Calculated properties

Within PBEsol, rock-salt MgO ((111) film clamped to the lattice of VN, space group R-3m) (remark: not checked against measurements) is found to have an elastic strain energy relative to the stress-free state of 52.3 meV per formula unit, an average in-plane stress (tensile positive) of -14.7 GPa and an ε_biaxial (positive in tension) of -3.24 %. Within r²SCAN-D4/SMD//B3LYP-D4 with 12 explicit outer waters, the aqueous hydrolysis step [Si(C6H4O2)2(OH)]⁻ + H2O → [Si(C6H4O2)2(OH)2]²⁻ + H⁺ (ligand, in any protonation state: catecholate) (remark: the same calculation in ωB97M-V/SMD missed its lab check; the method's mean absolute error on like measurements is 2.6 log units) is found to have an acidity constant pK_a at 25 °C of 4.3. Within r²SCAN+rVV10, the etch step (*O)Si(OH)3 + H2O(g) → *OH + Si(OH)4(g) (H2O breaking the last Si-O back bond; once the site has reacted with 2 H2O) on OH-terminated SiO2(101) (α-cristobalite, single silanols, 4.9 OH nm⁻²) (cell area 1.63 nm²) is found to have a Si-O distance at the transition state (a bond that the reaction forms) of 1.78 Å, a O-H distance at the transition state (a bond that the reaction forms) of 1.45 Å, a scissile O–H bond length in the transition structure of 1.05 Å, a scissile Si–O bond length in the transition structure of 2.18 Å and a TS imaginary frequency (lower bound) of 344 cm^-1. Within r2SCAN, an O atom (bonded to 2 In and 2 Zn; 3.00 Å from the defect) at interstitial H (charge +1; as a hydroxyl; nearest metals Zn at 2.4 Å, Zn at 2.5 Å, In at 2.6 Å, In at 2.7 Å and In at 2.9 Å) in amorphous In-Zn oxide (In:Zn = 2:1) (remark: not checked against measurements; a learned potential made the glass; without the cell's charged background, about 0.2 eV higher per unit of positive charge; with the core hole its sign may differ) is found to have an initial-state ΔBE(O 1s) vs. the O mean in the defect-free film of 0.15 eV and an initial-state O 1s core-level shift (CLS) from the same atom's binding energy in the pristine structure of 0.11 eV. A surface Ru atom (bonded to 9 Ru, and to Cl of the adsorbate; 1.2 Å below the adsorbate-free surface's top heavy atom; one of 3 alike) beside reacted SiCl4 (split into Cl2Si (on O and Ru) and 2 × Cl (on Ru)) on Ru(0001) surface with a 1/4 ML p(2×2) oxygen adlayer in hcp hollow sites (surface coverage 0.99 nm⁻²) was studied in r²SCAN on r²SCAN+rVV10 geometries (remark: other products may be lower), where its atoms-in-molecules (AIM) charge on Ru in the ground state equals 0.12 e, its Bader charge on Ru in the core-hole state, including the charge of the hole equals -0.17 e and its range of initial-state Ru 3d5/2 core-level shifts among like atoms (max − min) equals 0.16 eV. Mo single atom + 2 V_Se2 (adjacent columns) in free-standing 1H-WSe2 monolayer (adsorption geometry, 77-atom sheet under periodic boundary conditions) was studied in HSE06+rVV10 on r²SCAN+rVV10 geometries, where its ε_HOMO relative to E_vac on the atom's side equals -5.33 eV and its absolute LUMO level on the vacuum scale, atom side equals -4.14 eV. Within LDA, vacancy-compensated antipolar Pbca-ZrO2 (6.25 cation% Al, 6.25 cation% Y, 3.12% of O sites vacant) (zero external stress, random alloy modelled by one Zr28Al2Y2O62 SQS) (remark: not checked against measurements) is found to have a minimum pseudocubic lattice parameter of 5.011 Å, a pseudocubic lattice parameter bpc, with apc ≤ bpc ≤ cpc of 5.034 Å and a longest pseudocubic axis of 5.163 Å. The point defect Au_i in sinoite (disilicon dinitride oxide) (under the most favourable growth conditions for the dopant, Δμ_Au = 0 eV relative to the elemental phase) was studied in r²SCAN with HSE06 band edges (remark: a lower state may be missing; not checked against measurements), where its charge-state +1 formation energy (EF at the VB maximum) equals 0.81 eV, its charge-state 0 formation energy (EF at the VB maximum) equals 4.41 eV, its charge-state -1 formation energy (EF at the VB maximum) equals 8.40 eV and its defect formation enthalpy with the Fermi energy at midgap equals 4.12 eV. Within r2SCAN, a suspended (100)-oriented film, 2.28 nm in thickness, of cubic rhodium metal (Fm-3m, cubic) (12 ML, T = 300 K, I ∥ [011], atomic-sphere projection) is found to have a G_layer/G_total (ballistic, layer 1 from the top) of 9.5 %, a G_layer/G_total (ballistic, layer 2 from the top) of 8.7 %, a G_layer/G_total (ballistic, layer 3 from the top) of 7.4 %, a G_layer/G_total (ballistic, layer 4 from the top) of 8.3 %, a G_layer/G_total (ballistic, layer 5 from the top) of 8.3 % and a G_layer/G_total (ballistic, layer 6 from the top) of 7.8 %. an isolated pair of neutral Be and Sc atoms (lowest electronic state found) was studied in scalar-relativistic r²SCAN, where its excitation energy from the lowest to the next electron configuration found at 2 Å equals 0.53 eV and its excitation energy from the lowest to the next electron configuration found at 2.2 Å equals 0.32 eV. Within HSE06, V_Ga–Si_Ga in β-gallium(III) oxide (lowest-energy configuration for each charge state) (remark: not checked against measurements) is found to have a lowest of the three principal elastic dipole components, charge -2, Fermi level pinned to the VBM (positive = lattice dilation) of -21.4 eV, an intermediate principal value of the elastic dipole tensor (positive = expansive) for charge state -2, Fermi level at the VBM of -0.1 eV and a largest principal value of the elastic dipole tensor in charge state -2 with the Fermi level at the VBM (positive for lattice expansion) of 2.9 eV. Within harmonic transition-state theory on r²SCAN+rVV10//rev-vdW-DF2, Al(CH3)2* → Al(CH3)* + CH3* on Al-terminated RuAl(100) (remark: the same calculation in rev-vdW-DF2 missed its lab check on barriers) is found to have a log10 of the rate constant of the forward reaction in s⁻¹ at 200 °C of 2.8, a log10 of the rate constant of the forward reaction in s⁻¹ at 300 °C of 4.5, a log10 of the rate constant of the forward reaction in s⁻¹ at 400 °C of 5.7 and a log10 of the reverse rate coefficient in s⁻¹ per surface site at 300 °C, for unit coverages of the reacting species of 9.6. Within r2SCAN, the point defect P_Al in 2H-aluminum nitride (charge state q = 0) is found to have an off-centre shift of phosphorus relative to the lattice site of 0.06 Å. an isolated pair of neutral Br and Cs atoms (lowest electronic state found, relative to the separate atoms) was studied in scalar-relativistic MP2 (remark: not checked against measurements), where its two-body interaction energy at 0.7 Å separation equals 957.2 eV, its two-body interaction energy at 0.8 Å separation equals 583.0 eV, its two-body interaction energy at 0.9 Å separation equals 370.2 eV, its two-body interaction energy at 1 Å separation equals 245.9 eV, its two-body interaction energy at 1.1 Å separation equals 168.6 eV and its two-body interaction energy at 1.2 Å separation equals 117.4 eV. SiCl4* on Si-terminated TiSi2(021) (C49 phase, cell with a < c < b) was studied in r²SCAN+rVV10//rev-vdW-DF2 (remark: the same calculation in rev-vdW-DF2 missed its lab check), where its energy of adsorption (negative = exothermic) equals -0.36 eV and its formation energy relative to HCl(g), SiH4(g) and H2(g) equals -3.68 eV. the step Al(N(CH3)3)* → Al* + N(CH3)3* on the (110) face of NiAl, Al/Ni-terminated was studied in harmonic transition-state theory on optB88-vdW//rev-vdW-DF2 (remark: the same calculation in rev-vdW-DF2 missed its lab check on barriers), where its log10 of the rate constant of the forward reaction in s⁻¹ at 200 °C equals 4.6, its log10 of the rate constant of the forward reaction in s⁻¹ at 300 °C equals 6.2, its log10 of the rate constant of the forward reaction in s⁻¹ at 400 °C equals 7.3 and its log10 of the reverse rate coefficient in s⁻¹ per surface site at 300 °C, for unit coverages of the reacting species equals 8.9. Within HSE06 on r²SCAN geometries, a Zn atom (bonded to 4 O at 1.94 to 1.99 Å) in melt-quenched amorphous InGaZnO4 (quench rate 3 K/ps) (pristine, quenched model 2) (remark: such values missed their lab check; a learned potential made the glass) is found to have a ⁶⁷Zn NMR quadrupolar coupling parameter C_Q of 20.5 MHz. the gas-phase dissociative ionization e⁻ + PGMEA → CH3OCH2CH(O)CH3 + CH3CO⁺ + 2 e⁻ (parent molecule: 1-methoxy-2-propyl acetate) was studied in r²SCAN-D4//ωB97X-D3(BJ), where its thermochemical threshold at 0 K equals 11.09 eV. Within B2GP-PLYP-D3(BJ)//ωB97X-D3(BJ), the gas-phase dissociative ionization e⁻ + RuMe(CO) → RuMe + CO⁺ + 2 e⁻ (remark: not checked against measurements) is found to have a thermochemical threshold at 0 K of 16.30 eV. A Zn atom (bonded to 4 O at 1.95 to 2.06 Å) in amorphous In-Ga-Zn oxide (In:Ga:Zn = 2:1:1) (defect-free, quenched sample 3) was studied in LAK on r²SCAN geometries (remark: such values missed their lab check; a learned potential made the glass), where its ⁶⁷Zn NMR quadrupolar coupling parameter C_Q equals -19.9 MHz. Within PBEsol, polar orthorhombic (Pca21) HfO2 with Gd on 6.25% of the cation sites and compensating vacancies on 1.56% of the O sites (stress-free, one Hf30Gd2O63 SQS, homogeneous ferroelectric reversal along the tetragonal-mediated path) (remark: the same calculation in r2SCAN+rVV10 missed its lab check; the tetragonal structure is distorted; real films switch at far lower fields) is found to have an Ec (intrinsic, max. path slope, forward) of 15.6 MV/cm and an intrinsic coercive field for backward switching, from the steepest slope of the energy path of 11.4 MV/cm. the splitting of surface-bound SiH2OC(CH3)(CHC(CH3)(O)) into surface-bound acac and SiH2 fragments on the RuSi(110) slab (structure type CsCl) terminated by Ru and Si (acac: acetylacetonate) was studied in rev-vdW-DF2 (remark: this method missed its lab check), where its activation barrier relative to the adsorbed reactant equals 1.04 eV. An O atom (bonded to 1 In and 2 Ga; 2.81 Å from the defect) at interstitial H (charge -1; as a hydroxyl; nearest metals Zn at 2.4 Å, Zn at 2.4 Å, Zn at 2.6 Å, Ga at 2.7 Å and Ga at 2.8 Å) in amorphous In-Ga-Zn-O (In:Ga:Zn = 1:3:6) was studied in LAK on r²SCAN geometries (remark: such values missed their lab check; a learned potential made the glass; metals trap two of the electrons, and in HSE06 such forms are almost never as stable as charge +1; includes a lasting rearrangement of the glass), where its electric quadrupole coupling constant C_Q of the O-17 nucleus equals 5.16 MHz. Within r²SCAN+rVV10 with PBEsol's Born charges and ε∞, rutile TiO2 with 1 Al for Ti and 1 interstitial H in 8 formula units (lowest arrangement found, (110) film at +2% biaxial strain, space group P1, the ideal rutile cell's axes a ≤ b, single domain at 0 K and fixed strain) (remark: this method missed its lab check; the cell is polar, so this may be a frozen ferroelectric's response; undoped rutile TiO2 comes out much too soft) is found to have a lowest eigenvalue of ε(0) of 80.9, a principal static dielectric constant ε2 (ε1 ≤ ε2 ≤ ε3) of 105 and a static dielectric constant εs (largest principal component) of 540. Within r2SCAN, a Ga atom (neighbours O at 1.91, 1.92, 1.94, 1.96 and 1.97 Å; nearest metal Ga at 3.15 Å; 4.36 Å from the defect) at an O vacancy (charge +1; the missing O was bonded to 4 Ga; nearest metals Ga at 1.9 Å, Ga at 2.2 Å, Ga at 2.3 Å, Ga at 2.4 Å and Ga at 3.5 Å) in amorphous In-Ga oxide (In:Ga = 1:5) (remark: a learned potential made the glass; it may ionize in a larger cell; this form is never the stable one in HSE06) is found to have a local s spin magnetization inside the PAW sphere of 0.009 electrons, an α minus β p-electron population in the atom's PAW sphere of 0.003 electrons and a nd↑ − nd↓ in the atom's PAW sphere of 0.001 electrons. Within PBE0-D3(BJ)/SMD//B3LYP-D4 with 12 explicit outer waters, the addition of one C3H6NO3⁻ ligand to [Cu(H2O)4]⁺ in water to form neutral [Cu(C3H6NO3)(H2O)2] with loss of 2 H2O (ligand, in any protonation state: L-serinate) (remark: the same calculation in ωB97M-V/SMD missed its lab check; the method's mean absolute error on like measurements is 2.2 log units) is found to have a log10 of the complex formation constant at 25 °C of 6.6. polar Pca2₁ Hf0.5Zr0.5O2 with cation-site fractions of 6.25% Lu and 6.25% Ta (zero stress, one Hf14Zr14Lu2Ta2O64 SQS supercell, best unconstrained minimum-energy path found for switching 32 f.u.) was studied in r²SCAN+rVV10 (remark: not checked against measurements; its saddle is one of uniform reversal), where its polarization switching barrier equals 53.1 meV per formula unit. Within PBEsol (partly with r²SCAN force constants) + T-matrix and Boltzmann transport, the point defect Sc_C in zincblende silicon carbide (q = +3, Sc displaced from the lattice site on relaxation, similar to a vacancy–interstitial complex, without phonon–carrier scattering) (remark: the same calculation in r2SCAN missed its lab check on dopants that give free carriers; the defect's scattering is probably a little low; rough, as it's largely extrapolated to long waves; from a small supercell, whose images affect the defect strongly) is found to have a κph (T = 300 K, n_def = 1 × 10²¹ cm⁻³) of 47.5 W m⁻¹ K⁻¹. Within r²SCAN+rVV10, zinc- and hafnium-codoped wurtzite GaN, with 16.7% and 16.7% of cation sites occupied, respectively ((0001) film, in-plane biaxial strain -2%, a single quasi-random Ga32Zn8Hf8N48 configuration) is found to have a mean basal-plane Born effective charge of Ga (⊥ c) of 2.69 e, a mean Born dynamical charge of Ga along [0001] or [001] (c axis) of 2.82 e, a mean basal-plane Born effective charge of Zn (⊥ c) of 1.86 e, a mean Born dynamical charge of Zn along [0001] or [001] (c axis) of 2.03 e, a mean basal-plane Born effective charge of Hf (⊥ c) of 3.63 e and a mean Born dynamical charge of Hf along [0001] or [001] (c axis) of 3.90 e. Within ωB97X-D3(BJ), gaseous Ir(NO)⁺ (doublet, cation of: nitrosyliridium) is found to have a Hirshfeld charge on Ir of 0.65 e, a Hirshfeld charge on the nitrosyl ligand of 0.35 e, a Hirshfeld ρs(Ir) of 1.21 and a Hirshfeld spin population on the nitrosyl ligand of -0.21. the gas-phase reaction RuO4 + SiH(OSiH3)3 → RuH(O)3(OSi(OSiH3)3) (second reactant: a molecular model of a hydride; surface modeled: silica) was studied in ωB97X-D3(BJ), where its Hirshfeld stockholder charge of the first reactant's ruthenium atom equals 1.07 e, its second reactant's reacting Si–H bond length equals 1.47 Å, its Mayer bond order in reactant 2 of the Si–H bond involved in the reaction equals 0.97 and its Hirshfeld charge q(Si) at the reaction centre of the second reactant equals 0.56 e. Within harmonic transition-state theory on rev-vdW-DF2, the surface reaction SiH2N(CH3)2_ads → N(CH3)2_ads + SiH2_ads over Mo(110) (remark: this method missed its lab check on barriers) is found to have a log10 of the rate constant of the forward reaction in s⁻¹ at 200 °C of 9.2, a log10 of the rate constant of the forward reaction in s⁻¹ at 300 °C of 10.0, a log10 of the rate constant of the forward reaction in s⁻¹ at 400 °C of 10.5 and a log10 of the reverse rate coefficient in s⁻¹ per surface site at 300 °C, for unit coverages of the reacting species of 5.9.